TlTaO4 (Cmc21) | PBE | formation enthalpy: -1.91 eV atom⁻¹
alpha-CsSnI3 (Pm-3m) | PBEsol | formation enthalpy: -1.11 eV atom⁻¹
hexagonal WMoTe$_{4}$ (P$\bar{6}$m2) | r2SCAN+rVV10 | formation enthalpy: -0.19 eV atom⁻¹
BiAl3O6 (Cm) | r2SCAN+D4 (remark: doubtful: it includes the strain energy of another functional's geometry) | formation enthalpy: -2.66 eV atom⁻¹
trigonal Ag$_{2}$CuBr$_{3}$ (P$\bar{3}$m1) | r2SCAN+D3(BJ) (remark: doubtful: it includes the strain energy of another functional's geometry) | formation enthalpy: -0.47 eV atom⁻¹
monoclinic TaW$_{3}$Ge$_{2}$Si$_{6}$ (Cm) | PBE (remark: doubtful: it includes the strain energy of another functional's geometry) | formation enthalpy: -0.24 eV atom⁻¹
hexagonal TiAs (P6$_{3}$/mmc) | r2SCAN+rVV10 (remark: doubtful: it includes the strain energy of another functional's geometry) | formation enthalpy: -1.07 eV atom⁻¹
trigonal AuNiSn$_{2}$ (P$\bar{3}$m1) | SevenNet-0 (machine-learned potential) | formation enthalpy: -0.25 eV atom⁻¹
tetragonal MgHg$_{3}$SeTe$_{3}$ (P4/mmm) | PET-OMat-S (machine-learned potential) | formation enthalpy: -0.20 eV atom⁻¹
hexagonal ScZnSi (P$\bar{6}$m2) | PET-OMat-S (machine-learned potential) | formation enthalpy: -0.51 eV atom⁻¹
W3GeSi5 (Imm2) | SevenNet-0 (machine-learned potential) | formation enthalpy: -0.34 eV atom⁻¹
rhombohedral Ga$_{2}$TeSe (R3m) | r2SCAN+D3(BJ) | formation enthalpy: -0.52 eV atom⁻¹
orthorhombic NbMoN$_{2}$ (Imm2) | r2SCAN+rVV10 (remark: doubtful: it includes the strain energy of another functional's geometry) | formation enthalpy: -1.01 eV atom⁻¹
tetragonal La$_{2}$TiBiO$_{6}$ (P4/mmm) | PBEsol | formation enthalpy: -2.41 eV atom⁻¹
tetragonal GeSi$_{9}$ (I$\bar{4}$) | PET-OMat-S (machine-learned potential) | formation enthalpy: 0.01 eV atom⁻¹
cubic InF$_{3}$ (Pm$\bar{3}$m) | vdW-DF-C09 | formation enthalpy: -2.45 eV atom⁻¹ [expt.: InF3 (R-3c): formation enthalpy = -1189.9 kJ/mol (298 K)]
Ta2NbAl9 (C2/m) | PBE | formation enthalpy: -0.36 eV atom⁻¹
orthorhombic YScInN$_{3}$ (Imm2) | PBEsol | formation enthalpy: -1.23 eV atom⁻¹
Heusler TiCo2Mn (Fm-3m) | PBE | formation enthalpy: -0.29 eV atom⁻¹
trigonal V$_{2}$Nb$_{4}$C$_{3}$ (P$\bar{3}$m1) | PW91 (remark: doubtful: it includes the strain energy of another functional's geometry) | formation enthalpy: -0.50 eV atom⁻¹
rhombohedral HfSiC$_{2}$ (R3m) | rSCAN (remark: doubtful: it includes the strain energy of another functional's geometry) | formation enthalpy: -0.13 eV atom⁻¹
Ag4NiF7 (F-43m) | PBE+U | formation enthalpy: -1.46 eV atom⁻¹
trigonal Ga$_{3}$PSb$_{2}$ (P3m1) | PBE | formation enthalpy: -0.18 eV atom⁻¹
Sr2ZrPbO6 (Pmm2) | PBE | formation enthalpy: -2.45 eV atom⁻¹